Computed values

transition-state theory on r2SCAN+rVV10 predicts that the reaction O-Sn(iPr)(NMe2)2* + H2O → O-Sn(iPr)(NMe2)(OH)* + HNMe2 (co-reactant's ligand exchange; following O-H* + Sn(iPr)(NMe2)3 → O-Sn(iPr)(NMe2)2* + HNMe2; the grafted Sn is bonded to one O and two OH of the surface) on hydroxylated β-Ga2O3(010) surface (5.8 terminal OH nm⁻², 5.8 bridging OH nm⁻²) (1.37 nm² cell) (remark: this method missed its lab check on barriers; a barrierless path may exist; a higher saddle may lie on the way; the barrier may be largely the molecule's release from another site; the products lie above the transition state; the reference surface relaxed to a lower form) has a log10 of the rate constant of crossing the barrier in s⁻¹ (from the adsorbed state, 400 °C) of 6.0. RPBE//r2SCAN+rVV10 predicts that the reaction Zr* + 4 F* + 2 PMe3(g) → Zr vacancy + ZrF4(PMe3)2(g) at a top Zr atom (originally bonded to 6 F; already out on the surface, 6.4 Å from its lattice site) on fluorinated monoclinic ZrO2(-111), with 18.0 F per nm² (in a rebuilt form of the surface, 1.33 nm² cell) (remark: not checked against measurements; the surface has many rebuilt forms, and lower ones may exist; the surface is metastable, as it has a lower form) has an overall reaction energy per atom removed of 0.25 eV. optB88-vdW on rev-vdW-DF2 geometries predicts that an ordered monolayer of the thiol C6H6S (R-SH → RS* + H*, R = phenyl, H* on a surface anion) on bare RuO2(110) (3.4 molecules per nm², 2 per cell) (remark: not checked against measurements; r2SCAN+rVV10's magnetism here may be an artefact; noisy by about 0.05 eV) has a work function of the uncoated surface of 5.75 eV. DFT-LDA predicts that Zn-Ti co-doped wurtzite AlN with 8.33% Zn and 8.33% Ti on the cation sites ((0001) film at -3% biaxial strain, one quasi-random Al40Zn4Ti4N48 cell, uniform polarization reversal through the layered hexagonal structure) (remark: not checked against measurements) has a switching barrier of 574.0 meV per formula unit, an energy of the reversed state relative to the start, with the dopants left in place of 4.1 meV per formula unit and a spontaneous polarization (half the charge switched along c) of 148.0 μC/cm². r2SCAN+rVV10 gives Co/Ni(111) (single adatom, 1.5% biaxial tensile strain) (remark: this method missed its lab check on metal adatoms) an adsorption energy from the free atom (negative if bound) of -3.671 eV. HSE06 on r2SCAN+rVV10 geometries gives polar orthorhombic HfO2 (space group Pca2_1) with 3.12% of the cations replaced by Al and 3.12% by P (stress-free, one quasi-random Hf30AlPO64 cell, uniform polarization reversal through the tetragonal structure) (remark: not checked against measurements; a more distorted form of the stress-free polar phase is lower; the tetragonal structure is distorted) a switching barrier of 52.9 meV per formula unit. PBEsol on HSE06 geometries gives a Ge substitutional on La next to a Si substitutional on La in hexagonal La2O3 (charge -1, spin 1/2, about C1 symmetry) (remark: this charge is never the stable one) a net spin on all the Ge atoms of 0.46 electrons, a net spin on all the La atoms of 0.22 electrons, a net spin on all the O atoms of 0.32 electrons and a net spin on all the Si atoms of 0.00 electrons. r2SCAN+rVV10//rev-vdW-DF2 gives Al(iPr-amd)(CH3)* → Al(CH3)* + iPr-amd* on the Al-terminated Ni2Al3(10-11) surface (iPr-amd: N,N'-diisopropylacetamidinate) (remark: this method puts whole depositions too far uphill) a reaction energy (each species adsorbed separately) of -0.08 eV. harmonic transition-state theory on optB88-vdW//rev-vdW-DF2 gives the reaction NH3* → NH2* + H* on Ir(111) precovered with 9.7 O per nm² (1.03 nm² cell) (remark: the same calculation in rev-vdW-DF2 missed its lab check on clean surfaces' barriers; the barrier may be too high, as the path starts above the reactants' lowest state; the layer rearranges into a higher form than its reference, and a lower one may exist; the search may have missed a lower arrangement of the layer) a log10 of the reaction probability per collision from the gas (300 °C, if the layer doesn't block it) of -9.4. r²SCAN gives an O atom (bonded to 1 In, 1 Ga and 1 Zn at 1.87 to 2.13 Å) in amorphous InGaZnO_x (In/Ga/Zn molar ratio 3/1/1) (defect-free, quenched sample 7) (remark: such values missed their lab check; a learned potential made the glass) a quadrupole coupling C_Q of ¹⁷O of 4.27 MHz and a field-gradient asymmetry η of 0.30. HSE06 (relaxed in HSE06) gives interstitial Cl in amorphous Ga-Zn oxide (Ga:Zn = 1:1) (at a site where it rests at charge -1 as a chloride ion, with Cl bonded to Zn at 2.34 Å, Zn at 2.34 Å, Fermi level at the conduction band minimum, against ½Cl2) (remark: a learned potential made the glass; not checked against measurements; one site in one model) a formation energy (charge -1) of -1.15 eV. r²SCAN predicts that an O atom (neighbours Ga at 1.88 Å (which has 5 O), Zn at 1.94 Å (5 O), Zn at 2.03 Å (4 O), In at 2.31 Å (6 O); 2.54 Å from the defect) at interstitial H (charge -1; as H on metal; nearest metals Zn at 1.7 Å, Zn at 1.9 Å, In at 2.3 Å, Ga at 2.4 Å and Zn at 3.1 Å) in amorphous InGaZnO_x (In/Ga/Zn molar ratio 5/1/3) (remark: not checked against measurements; a learned potential made the glass; usually not the lowest form at this charge; without the cell's charged background, about 0.2 eV higher per unit of positive charge; with the core hole its sign may differ) has an initial-state O 1s binding-energy shift (relative to its element's mean in the defect-free film) of -0.37 eV and an initial-state O 1s binding-energy shift (relative to the same atom without the defect) of -0.56 eV. LAK on r2SCAN geometries gives an O atom (bonded to 1 Ga and 2 Zn; 3.13 Å from the defect) at interstitial H (charge -1; as a hydroxyl; nearest metals Zn at 2.4 Å, Ga at 2.4 Å, Ga at 2.4 Å, Zn at 2.5 Å and Ga at 2.6 Å) in amorphous ternary oxide containing gallium and zinc in a mole ratio of 2 to 1 (remark: such values missed their lab check; a learned potential made the glass; metals trap two of the electrons; includes a lasting rearrangement of the glass) a quadrupole coupling C_Q of ¹⁷O of 3.15 MHz. HSE gives a Li substitutional on Ga next to a Mg substitutional on Ga in GaN (charge -1, spin 1, about Cs symmetry, nucleus: Ga with 4 N at 1.95 Å, 5.99 Å from the atom with the most spin) (remark: the isotropic part lacks core polarization) a principal ⁶⁹Ga hyperfine value (smallest in size) of -5.16 MHz, a principal ⁶⁹Ga hyperfine value (middle in size) of -5.83 MHz and a principal ⁶⁹Ga hyperfine value (largest in size) of -6.02 MHz. HSE06 (relaxed in HSE06) predicts that H interstitial in low-density amorphous InGaZnO4 (5.24 g/cm³) (168-atom sample no. 8) (remark: a learned potential made the glass; the activation energy is too high, to judge by measurements) has a long-range migration barrier from the deepest site (charge +1) of 1.39 eV. GGA-PBEsol gives the band of the symmetric N-H stretch of NH2 bonded to Hf (one mode per cell) at the reacting site before the step N-HfCl2(NH2)* + NH3 → N-HfCl(NH2)2* + HCl (earlier: HfCl4 binds at N-H and loses Cl as HCl, then NH3 replaces the grafted group's Cl with NH2, releasing HCl) on β-Si3N4(0001) with 6.0 NH2 and 6.0 NH per nm² (1.5 nm² cell) (remark: not checked against measurements; rough, from few k-points) an infrared intensity (per cell, summed over both in-plane directions) of 1.4 km/mol.